First-principles data

r²SCAN predicts that the (211) surface of MnCu₃ in Pm-3m has a surface energy per unit area of 1.6 J m⁻².
PBEsol gives Cs₃Bi₂V₂O₈(AsO₄) in C2/c a crystallographic density Dx of 5.62 g/cm3 and an energy above the lowest-energy combination of other phases of 3 meV/atom.
r2SCAN+rVV10 predicts that Sr₄PbTe₅ in R-3m has a crystallographic density Dx of 5.43 g/cm3, an energy above the lowest-energy combination of other phases of 11 meV/atom and a cohesive energy of the solid of 4.06 eV per atom.
In the lab, MoO2 (monoclinic, P21/c) shows a formation enthalpy of -587.9 kJ/mol, or -2.031 eV/atom (298 K). PBEsol gives MoO₂ (molybdenum dioxide) in Pbcn an E_f of -2.0 eV per atom.
PBEsol predicts that Co₂Ti₁₀N₅I₃ in P-4m2 (remark: the magnetic order is undecided) has a magnetic moment per atom of 0.1 μB/atom.
r²SCAN gives Ba₂Te₇O₁₆ in P1 a theoretical smallest valence-to-conduction band separation at the same k-point of 3.50 eV.
r²SCAN gives SrCu₈Au₄Zn in I4/mcm an E_f of -0.2 eV per atom.
r²SCAN gives DyMg₂Rh₃ in P-3m1 an electrical resistivity due to phonon scattering at 300 K in the direction of highest conductivity, calculated with r²SCAN of 6.47 uOhm cm, a resistivity anisotropy ρ_max/ρ_min (r2SCAN) of 1.01, a r2SCAN electron-phonon resistivity at 77 K in the Ziman approximation of 1.15 uOhm cm, a phonon-limited (1/ρ)(dρ/dT) at T = 300 K from r2SCAN of 0.356 % per K, a r2SCAN Drude scattering time τ at 300 K of 27.5 fs and an intraband plasma energy at the r2SCAN level of 5.23 eV.
r2SCAN+rVV10 gives the (02-21) surface of Te₃Se₃ in R3 a surface energy per unit area of 0.3 J m⁻².
r2SCAN+rVV10 gives In₄Se₃ (tetraindium triselenide) in Pnnm an E_f of -0.6 eV per atom.
PBEsol predicts that LiMgTi₂TaC₂O₃ in R3m has an electron-phonon resistivity at 300 K of 33 uOhm cm.
r²SCAN gives ordered BaLaHg₀.₅Zn₀.₅Tl in P-4m2 an E_f of -0.4 eV per atom.
r²SCAN predicts that LiMg₂GeP₃ in Cc has an E_f of -0.5 eV per atom.
r2SCAN+rVV10 with the gap of HSE06, with independent particles gives ordered Cd₀.₇₅Zn₀.₂₅Te in P-43m a k_film(365 nm) of 0.95 and an index of refraction of the film at 365 nm of 3.47.
r²SCAN gives SrTi₂O₅ in Cmcm a theoretical smallest valence-to-conduction band separation at the same k-point of 2.77 eV.
r²SCAN predicts that CaCu₄P₂ in P4₂/mnm has a transport spin polarisation Pt (negative for minority spin) of 0.00 %, a ħω_p (minimum over directions) of 2.45 eV, a plasma frequency maximized over polarization directions of 3.93 eV, a ρ0λ of 31.2 10⁻¹⁶ Ω m², a minimum ρλ over the transport axes of 19.0 10⁻¹⁶ Ω m² and a (ρλ)_max (worst axis) of 46.0 10⁻¹⁶ Ω m².
r²SCAN predicts that PaCoSn in F-43m has a crystallographic density Dx of 10.63 g/cm3, an energy above the lowest-energy combination of other phases of -58 meV/atom and a cohesive energy of the solid of 5.18 eV per atom.
r²SCAN predicts that Ru₄Ga₂Al₂Si₃ in Pcca has a magnetic moment per atom of 0.0 μB/atom.
r²SCAN gives In₃O₃N in R3m (temperature: 300) a lattice contribution to the thermal conductivity at 300 K, maximized over direction (Boltzmann equation, r2SCAN functional) of 4.71 W m⁻¹ K⁻¹, an isotopically pure average lattice thermal conductivity at 300 K (r2SCAN, BTE) of 4.49 W m⁻¹ K⁻¹, a four-phonon scattering fraction for heat-carrying modes at 300 K from the Boltzmann transport equation with r2SCAN of 21.3 %, a phonon mean free path at which the normalized cumulative κL reaches 0.5 (BTE with r2SCAN, T = 300 K) of 18.3 nm, a κL along a at 300 K (BTE, r2SCAN) of 4.71 W m⁻¹ K⁻¹ and a phonon thermal conductivity along b at 300 K from r²SCAN Boltzmann transport calculations of 4.71 W m⁻¹ K⁻¹.
r2SCAN+rVV10 gives the (010) surface of ordered Zr₀.₅Ti₀.₅O₂ in Pc a surface energy per unit area of 1.5 J m⁻².
strained cells' stresses (r2SCAN+rVV10) predicts that PbTe (lead telluride) in P6₃/mmc (temperature: 300, bands: hse06, carriers: holes, doping: 19) has a longitudinal modulus M passed to AMSET of 76 GPa.
r²SCAN gives Zr3RuOs2 in P-3m1 an electrical resistivity due to phonon scattering at 300 K in the direction of highest conductivity, calculated with r²SCAN of 4.75 uOhm cm, a resistivity anisotropy ρ_max/ρ_min (r2SCAN) of 1.01, a r2SCAN electron-phonon resistivity at 77 K in the Ziman approximation of 0.61 uOhm cm, a phonon-limited (1/ρ)(dρ/dT) at T = 300 K from r2SCAN of 0.372 % per K, a Drude relaxation time at 300 K of 44.1 fs and an intraband plasma energy at the r2SCAN level of 4.82 eV.
r²SCAN gives PbBi₂Si₃O₉(TeO₃) in P2₁3 a theoretical band gap Eg of 4.3 eV.
r²SCAN predicts that the (010) surface of ordered AuIn₀.₅Ga₀.₅Te₂ in I222 has a valence band maximum below the vacuum level of 5.6 eV.